First-principles data

Y₄Te₄I (I4/m, no. 87)
functional: r2SCAN
density: 5.73 g/cm³
energy above competing phases: 43 meV/atom
cohesive energy: 4.55 eV/atom
states at Fermi level: 0.41 per eV per atom

KB₃C₂N₂ (P6̄, no. 174)
functional: r2SCAN+rVV10
density: 1.99 g/cm³
cohesive energy: 6.39 eV/atom

silver bismuth sulfide (Ag₅Bi₄S₉) (I4/mmm, no. 139)
functional: r2SCAN+rVV10
density: 7.13 g/cm³
energy above competing phases: 43 meV/atom
cohesive energy: 3.25 eV/atom
states at Fermi level: 0.31 per eV per atom

Ba₂Nb₇H₂O₈ (I4/mmm, no. 139)
functional: r2SCAN
density: 6.46 g/cm³
energy above competing phases: 136 meV/atom
cohesive energy: 6.08 eV/atom
states at Fermi level: 0.26 per eV per atom

Fe₁₃Ir₃ intermetallic (P4/mmm, no. 123)
functional: r2SCAN
density: 10.85 g/cm³
energy above competing phases: -3 meV/atom
cohesive energy: 5.26 eV/atom
states at Fermi level: 0.42 per eV per atom

Ba₆Ge₁₄OsSi₉O₅₄ (Pm, no. 6)
functional: r2SCAN
density: 4.57 g/cm³
energy above competing phases: 39 meV/atom
cohesive energy: 5.60 eV/atom

Sr3MoO6 (R-3)
functional: r2SCAN
density: 4.74 g/cm³
energy above competing phases: 27 meV/atom
cohesive energy: 5.65 eV/atom

zirconium molybdenum germanide (Zr₄MoGe₃) (I4/mcm, no. 140)
functional: r2SCAN
density: 7.63 g/cm³
energy above competing phases: 49 meV/atom
cohesive energy: 5.76 eV/atom
states at Fermi level: 0.40 per eV per atom

SrB₂O₂S₂ (Pbcn, no. 60)
functional: r2SCAN
density: 2.67 g/cm³
energy above competing phases: 50 meV/atom
cohesive energy: 5.69 eV/atom

ordered PdTe₁.₅S₀.₅ (P6₃/mmc, no. 194), spin polarization neglected
functional: r2SCAN+rVV10
density: 7.61 g/cm³
cohesive energy: 3.55 eV/atom
states at Fermi level: 0.587 per eV per atom

ThRh3 (Pm-3m)
functional: r2SCAN
density: 13.00 g/cm³
cohesive energy: 6.30 eV/atom
states at Fermi level: 0.77 per eV per atom

Sr5CaCu12Si6Se24 (C2)
functional: r2SCANh
density: 4.91 g/cm³
energy above competing phases: 40 meV/atom

hafnium telluride (Hf₂Te) (P4/nmm, no. 129)
functional: rev-vdW-DF2
density: 11.30 g/cm³
energy above competing phases: 14 meV/atom
states at Fermi level: 0.55 per eV per atom

scandium titanium germanide (ScTiGe) (P4/nmm, no. 129)
functional: PBEsol
density: 5.09 g/cm³
energy above competing phases: -17 meV/atom
states at Fermi level: 0.81 per eV per atom

Ta9S (P4/nmm)
functional: r2SCAN+rVV10
density: 15.65 g/cm³
energy above competing phases: 23 meV/atom
cohesive energy: 8.03 eV/atom
states at Fermi level: 0.97 per eV per atom

Ba13Ta16O48 (Fm-3m)
functional: r2SCAN
density: 8.47 g/cm³
energy above competing phases: 23 meV/atom
cohesive energy: 6.97 eV/atom
states at Fermi level: 0.20 per eV per atom